Computed values

Bi₃S₄Se₂Y in Pm
functional: MGGAC
harmonic mean of the directional hole effective masses: 0.563 m0

Cl₄Cu₂Zn in I4̄2m
functional: GGA-PBEsol
harmonic mean of the directional hole effective masses: 1.496 m0
polycrystalline shear modulus in the Voigt-Reuss-Hill approximation: 10.48 GPa
E_VRH: 27.50 GPa
elastic stiffness constant C11: 31.22 GPa
elastic stiffness constant C12: 18.47 GPa

Ag₂Ga₂STe₃ in C2
functional: MS-PBEl
harmonic mean of the directional hole effective masses: 0.179 m0

Al₃GaPSb₃ in R3m
functional: r2SCAN meta-GGA
harmonic mean of the directional hole effective masses: 0.216 m0
maximum phonon frequency at Γ (simulation cell): 369.1 cm⁻¹
Ga₄Sb₃P–Al₄Sb₃P mixing energy (P4̄3m endmembers as reference): 2.597 meV atom⁻¹

BaC₃Cd₂N₆ in C2/m
functional: DFT-LDA
harmonic mean of the directional hole effective masses: 0.901 m0

GaAlAsSb in R3m
functional: MGGAC
harmonic mean of the directional hole effective masses: 0.226 m0

Ag₃LiS₃SeTi in R3m
functional: GGA-PBEsol
harmonic mean of the directional hole effective masses: 0.611 m0
polycrystalline shear modulus in the Voigt-Reuss-Hill approximation: 14.63 GPa
E_VRH: 38.91 GPa
maximum phonon frequency at Γ (simulation cell): 363.6 cm⁻¹
isotropic Poisson ratio (VRH): 0.330
longitudinal sound velocity v_l (polycrystalline): 3.570 km s⁻¹

GaO₄V in I4̄
functional: vdW-DF-C09
remark: doubtful
harmonic mean of the directional hole effective masses: 4.073 m0

AgH₄MoNSe₄ in I4̄
functional: DFT-LDA
harmonic mean of the directional hole effective masses: 1.052 m0

O₈PbS₂Sr in P3̄m1
functional: GGA-PBEsol
harmonic mean of the directional hole effective masses: 1.430 m0
polycrystalline shear modulus in the Voigt-Reuss-Hill approximation: 16.20 GPa
E_VRH: 44.38 GPa
elastic stiffness constant C11: 83.74 GPa
elastic stiffness constant C12: 44.14 GPa

AlIn₂N₄Sc in Cmmm
functional: GGA-PBEsol
remark: doubtful: two programs disagree under PBEsol
harmonic mean of the directional hole effective masses: 0.444 m0

SrSnPbTe3 in Imm2
functional: r2SCAN+SOC
harmonic mean of the directional hole effective masses: 0.174 m0